formula  space group  system  theory  remark  result
V2MoAu  P4/mmm  (110) surface, 11.0 Å film  vdW-DF3-opt1  -  near-Fermi-level density of states (DOS, window half-width ≈ 0.2 eV) 1.132 states/eV per atom
Al7P6As  Imm2  Mg_Al defect (site 1 of 4), site fraction 1/14  MS-B86bl  doubtful: it includes the strain energy of another functional's geometry  substitutional energy 1.41 eV
CaSnO3 (calcium metastannate)  -  (110)-oriented film, ≈12-Å-thick layer, indices in the ordered crystal's lattice basis  PBEsol+D3(BJ)  -  E_vac − E_VBM 5.42 eV
FeSi-type cobalt monosilicide  -  In_Co defect, site fraction 1/16  GGA-PBEsol  -  substitutional energy 5.07 eV
RhCo3Pt  R3m  (11-20) surface, slab thickness = 5.2 Å  MACE-MPA-0 (machine-learned potential)  -  E_surf 2.16 J m⁻²
A15 V3Sb  -  -  optB88-vdW  -  near-Fermi-level density of states (DOS, window half-width ≈ 0.4 eV) 0.898 states/eV per atom
ordered In0.375Ga0.625Sb  P-4m2  neutral V_In defect (site 2 of 2), supercell size: 32 atoms, reference: pure elements  HSE  doubtful: it includes the strain energy of another functional's geometry  energy of formation 3.01 eV
Ta2Mo4BC3  Amm2  -  GGA-PBEsol  -  bulk modulus B0 308 GPa